Fe3Mo (Pm-3n) was studied in PBEsol+DMFT, where its long-time d-shell moment in the paramagnet (maximum over sites) equals 1.397 Bohr magnetons, its largest instantaneous d-shell magnetic moment equals 2.181 Bohr magnetons and its mass enhancement m*/m equals 3.496.
MnIn₂AlO₆ (R3) was studied in PBEsol+DMFT, where its long-time d-shell moment in the paramagnet (maximum over sites) equals 3.897 Bohr magnetons and its largest instantaneous d-shell magnetic moment equals 3.968 Bohr magnetons.
Within PBEsol+DMFT, VMo₂Se₆ (P3̄1m) is found to have a long-time d-shell moment in the paramagnet (maximum over sites) of 0.285 Bohr magnetons, a largest instantaneous d-shell magnetic moment of 1.890 Bohr magnetons and a mass enhancement m*/m of 1.228.
Ca₂MnBiO₆ (C2/m) was studied in PBEsol+DMFT, where its long-time d-shell moment in the paramagnet (maximum over sites) equals 3.150 Bohr magnetons and its largest instantaneous d-shell magnetic moment equals 3.349 Bohr magnetons.
VAu (P2₁/m) was studied in PBEsol+DMFT, where its long-time d-shell moment in the paramagnet (maximum over sites) equals 0.307 Bohr magnetons, its largest instantaneous d-shell magnetic moment equals 1.945 Bohr magnetons and its mass enhancement m*/m equals 1.303.
MnFe₃ (P6₃/mmc) was studied in PBEsol+DMFT, where its long-time d-shell moment in the paramagnet (maximum over sites) equals 0.310 Bohr magnetons, its largest instantaneous d-shell magnetic moment equals 2.083 Bohr magnetons and its mass enhancement m*/m equals 1.512.
Within PBEsol+DMFT, Y2MnZrS6 (R3) (+1.6% biaxial strain in the (10-10) plane, other dimensions held) is found to have a long-time d-shell moment in the paramagnet (maximum over sites) of 4.787 Bohr magnetons and a largest instantaneous d-shell magnetic moment of 4.809 Bohr magnetons.
Within PBEsol+DMFT, AlV₃C₂N₂ (P6̄m2) is found to have a long-time d-shell moment in the paramagnet (maximum over sites) of 0.316 Bohr magnetons, a largest instantaneous d-shell magnetic moment of 1.764 Bohr magnetons and a mass enhancement m*/m of 1.350.
Fe6Co (R-3m) was studied in PBEsol+DMFT, where its long-time d-shell moment in the paramagnet (maximum over sites) equals 1.901 Bohr magnetons and its largest instantaneous d-shell magnetic moment equals 2.399 Bohr magnetons.
TiHf2VO8 (C222) (-1% biaxial strain in the (100) plane) was studied in PBEsol+DMFT, where its long-time d-shell moment in the paramagnet (maximum over sites) equals 0.981 Bohr magnetons and its largest instantaneous d-shell magnetic moment equals 1.535 Bohr magnetons.
Within PBEsol+DMFT, PdAgCuO4 (Imma) (+0.5% biaxial strain in the (001) plane) is found to have a long-time d-shell moment in the paramagnet (maximum over sites) of 0.459 Bohr magnetons, a largest instantaneous d-shell magnetic moment of 1.137 Bohr magnetons and a mass enhancement m*/m of 1.893.
La2Fe17 (R-3m) was studied in PBEsol+DMFT, where its long-time d-shell moment in the paramagnet (maximum over sites) equals 1.408 Bohr magnetons, its largest instantaneous d-shell magnetic moment equals 2.212 Bohr magnetons and its mass enhancement m*/m equals 2.865.
Within PBEsol+DMFT, Fe₂Ru₉Cu (P4/mmm) is found to have a long-time d-shell moment in the paramagnet (maximum over sites) of 0.655 Bohr magnetons, a largest instantaneous d-shell magnetic moment of 1.993 Bohr magnetons and a mass enhancement m*/m of 1.401.
L12 NbRu₃ (Pm3̄m) (+2.4% uniaxial strain along [110]) was studied in PBEsol+DMFT, where its long-time d-shell moment in the paramagnet (maximum over sites) equals 0.166 Bohr magnetons, its largest instantaneous d-shell magnetic moment equals 1.703 Bohr magnetons and its mass enhancement m*/m equals 1.216.
Within PBEsol+DMFT, NbMo₃CN₃ (P3m1) is found to have a long-time d-shell moment in the paramagnet (maximum over sites) of 0.093 Bohr magnetons, a largest instantaneous d-shell magnetic moment of 1.722 Bohr magnetons and a mass enhancement m*/m of 1.115.
Within PBEsol+DMFT, PdAg6 (R-3m) is found to have a long-time d-shell moment in the paramagnet (maximum over sites) of 0.012 Bohr magnetons, a largest instantaneous d-shell magnetic moment of 0.544 Bohr magnetons and a mass enhancement m*/m of 1.004.